DFT results

crystal; space group; system; functional; result
orthorhombic TiTaC2; Pmmn; +1.6% strain applied along the [100] axis; r²SCAN; "longest distance from Ta to its first shell of neighbours 2.240 Å; mean transverse strain -0.311 %"
monoclinic TaNbN; Cm; under biaxial strain of +1.6% in the (001) plane; GGA-PBEsol; "longest distance from Ta to its first shell of neighbours 2.159 Å; strain normal to the (001) plane -1.380 %"
orthorhombic Cu2TaNbS6; Pmc21; -; GGA-PBE; longest distance from Ta to its first shell of neighbours 2.811 Å
orthorhombic TaNbW2Se8; Pmm2; under biaxial strain of -2.4% in the (010) plane; r²SCAN+D3(BJ); "longest distance from Ta to its first shell of neighbours 2.563 Å; strain normal to the (010) plane 0.894 %"
orthorhombic TaW2; Fmmm; under biaxial strain of -0.75% in the (001) plane; GGA-PBE; "longest distance from Ta to its first shell of neighbours 2.817 Å; strain normal to the (001) plane 0.708 %"
Ta3NbC4; C2/m; -0.8% uniaxial strain along [010]; r²SCAN; "longest distance from Ta to its first shell of neighbours 2.237 Å; mean transverse strain 0.190 %"
Ta2NbSbO10; Pm; +2% uniaxial strain along [100]; GGA-PBE; "longest distance from Ta to its first shell of neighbours 2.243 Å; mean transverse strain -0.268 %"
monoclinic CoTa2O6; C2/m; under biaxial strain of -0.8% in the (001) plane; GGA-PBEsol; "longest distance from Ta to its first shell of neighbours 2.302 Å; strain normal to the (001) plane 0.759 %"
monoclinic TaRuO4; P21/c; +3.6% strain applied along the [001] axis; GGA-PBEsol; "longest distance from Ta to its first shell of neighbours 2.034 Å; mean transverse strain -1.313 %"
orthorhombic LaTaSe4; Cmc21; pressurized to 1.5 GPa; r²SCAN; "longest distance from Ta to its first shell of neighbours 2.764 Å; change in volume -3.352 %"
orthorhombic Ti3TaAl8; Imm2; under biaxial strain of -1% in the (010) plane; GGA-PBEsol; "longest distance from Ta to its first shell of neighbours 2.977 Å; strain normal to the (010) plane 0.699 %"
orthorhombic TaNbW2Mo2; Amm2; +1% strain applied along the [010] axis; GGA-PBEsol; "longest distance from Ta to its first shell of neighbours 2.780 Å; mean transverse strain -0.311 %"
orthorhombic AgLiTa2S6; Cmmm; pressurized to 1.5 GPa; r²SCAN; "longest distance from Ta to its first shell of neighbours 2.429 Å; change in volume -1.755 %"
weberite-type Y3TaO7; C2221; under biaxial strain of +3% in the (001) plane; GGA-PBEsol; "longest distance from Ta to its first shell of neighbours 2.066 Å; strain normal to the (001) plane -1.958 %"
monoclinic Ba2LaTaO6; C2/m; under biaxial strain of +2% in the (001) plane; GGA-PBEsol; "longest distance from Ta to its first shell of neighbours 2.012 Å; strain normal to the (001) plane -1.974 %"
monoclinic TaNbN2; Pm; under biaxial strain of +1% in the (001) plane; GGA-PBE; "longest distance from Ta to its first shell of neighbours 2.258 Å; strain normal to the (001) plane -0.565 %"
orthorhombic TaVWN3; Amm2; -1.2% strain applied along the [001] axis; r²SCAN; "longest distance from Ta to its first shell of neighbours 2.193 Å; mean transverse strain 0.258 %"
orthorhombic WTa3O8; Pmmm; +1.6% strain applied along the [100] axis; GGA-PBE; "longest distance from Ta to its first shell of neighbours 2.082 Å; mean transverse strain -0.464 %"
Ta2O5; Cmmm; -0.8% biaxial strain in the (001) plane; GGA-PBEsol; "longest distance from Ta to its first shell of neighbours 2.178 Å; strain normal to the (001) plane 0.087 %"
orthorhombic TiTaNbN3; Pmm2; -; GGA-PBEsol; longest distance from Ta to its first shell of neighbours 2.196 Å
orthorhombic TaNbP2; Imm2; under biaxial strain of +1.2% in the (010) plane; GGA-PBE; "longest distance from Ta to its first shell of neighbours 2.553 Å; strain normal to the (010) plane -0.972 %"